DFT (PBEsol) gives a MgGeN2(11-20) slab (P3m1, #156) (6.4 Å thin film) an average nearest-neighbour interatomic distance of 1.847 angstrom, a film thickness measured between the outermost atomic centers of 5.238 angstrom and a shortest nearest-neighbor distance of 1.729 angstrom.

rev-vdW-DF2 gives an isolated sheet of NbW2S5Se (Cm, #8) (1-layer slab) (remark: doubtful) a WF of 5.93 eV.

DFT (PBE) gives the (110) surface of NiMg (Pm-3m) (10.6 Å film) (remark: doubtful: it includes the strain energy of another functional's geometry) a surface formation energy of 1.18 J m-2.

rev-vdW-DF2 gives a sheet of Ti2Sn2MoSe10 (C2) (2 layers) (remark: doubtful: the cells may differ in a second way, such as a distortion that only some of them made, so their differences needn't come from the stated change) a cleavage energy of 0.34 J m-2.

DFT (PBEsol) gives the (001) surface of Na3HF2 (C2/m) (12.7 Å film) (remark: doubtful: it includes the strain energy of another functional's geometry) a surface formation energy of 0.39 J m-2.

DFT-LDA gives a sheet of InGaSe2 (P-3m1) (1 layer) (remark: doubtful: it includes the strain energy of another functional's geometry) an E_f of -0.46 eV/atom.

DFT (r2SCAN) predicts that a Cd2Hg2SeTe3(11-20) slab (R3m, #160) (11.6 Å thin film) has a calculated min. direct gap of 0.909 eV.

DFT (PBEsol) predicts that CoCuO4 (Cmmm) has a net magnetization of 0.31 μ_B/atom.

DFT (PBE) gives an ordered W0.75Mo0.25Si2(010) slab (Immm, #71) (11.8 Å thin film) an average nearest-neighbour interatomic distance of 2.567 angstrom, a film thickness measured between the outermost atomic centers of 10.32 angstrom and a shortest nearest-neighbor distance of 2.523 angstrom.

When CdTe (F-43m) is measured, a = 6.471 Å (zincblende) and the density is 5.86 g/cm³ (300 K). DFT (PBEsol) gives zinc-blende CdTe (F-43m) a unit cell dimension a of 6.470 angstrom, a mass per unit volume of 5.886 g/cm3, an average nearest-neighbour interatomic distance of 2.802 angstrom and a shortest nearest-neighbor distance of 2.802 angstrom.

DFT (PBE) gives the Ba_La defect in LaYAl2O6 (R32, #155) (substituted fraction x = 1/4) a unit cell dimension a of 5.383 angstrom, a lattice parameter c of 13.06 angstrom, an average distance from the dopant site to its 3 nearest neighbors of 2.561 angstrom and a relative change in mean atomic volume of 1.247 %.

PET-OMAD-S (machine-learned potential) predicts that Ge3P4 (P6_3/m, #176) has an atomic volume of 22.8 A^3/atom.

hybrid DFT (HSE06) gives an isolated sheet of GeTe an electron affinity of 3.27 eV.

PBE+D3(BJ) gives a sheet of Bi2Te3 (R-3m) (2 layers) an average nearest-neighbour interatomic distance of 3.098 angstrom, a vertical distance between the top and bottom atoms of 17.73 angstrom and an average spacing between neighboring layers of 10.17 angstrom.

DFT (PBEsol) predicts that a neutral As vacancy in LiCoAs (P4/nmm) (24-atom cell) has an average displacement of first-nearest-neighbor atoms away from the defect site of -0.021 angstrom and a largest host-atom relaxation distance of 0.081 angstrom.

WC predicts that a zinc atom occupying a boron lattice site in w-boron nitride (site fraction 1/24) (remark: doubtful) has a net spin magnetic moment per cell of 0.333 μ_B and a max. atomic spin moment m_s of 0.029 μ_B.

DFT (r2SCAN) gives the S_P defect in Pd5InP (P4/mmm, #123) (substituted fraction x = 1/4) a DOS near E_F (about ±0.4 eV) of 0.247 states/eV per atom.

DFT (PBEsol) gives a TiTaRu2(110) slab (P4/mmm, #123) (8.7 Å thin film) a WF of 4.66 eV.

WC gives AgInFe4O8 (I-4m2) a calculated ε(lowest unoccupied) − ε(highest occupied) of 0.035 eV.

DFT (PBE) gives CrNiTe2 (P-3m1) a DOS near E_F (about ±0.2 eV) of 0.697 states/eV per atom, a mean Fermi speed of 3.739 10⁵ m/s, a DOS spin polarization near E_F of 32.53 % and a max. atomic spin moment m_s of 2.945 μ_B.

DFT (PBE) predicts that an ordered Ga0.5Al0.5Sb(11-20) slab (R3m, #160) (4.3 Å thin film) has a calculated min. direct gap of 1.406 eV.

DFT (PBE) predicts that the (110) surface of zinc-blende GaAs (F-43m) (14.2 Å film) has an average nearest-neighbour interatomic distance of 2.485 angstrom, a film thickness measured between the outermost atomic centers of 12.72 angstrom and a shortest nearest-neighbor distance of 2.465 angstrom.

DFT-LDA gives an isolated sheet of CdI2-type HfSe2 (3 layers thick) an ionization energy of 5.68 eV.

PBE+D3(BJ) gives ZrSnSe2S2 (P2/m, #10) a unit cell dimension a of 6.580 angstrom, a b of 3.695 angstrom, a lattice parameter c of 11.83 angstrom, a mass per unit volume of 4.991 g/cm3, an average nearest-neighbour interatomic distance of 2.585 angstrom and a lattice parameter β (conventional cell) of 91.34 degrees.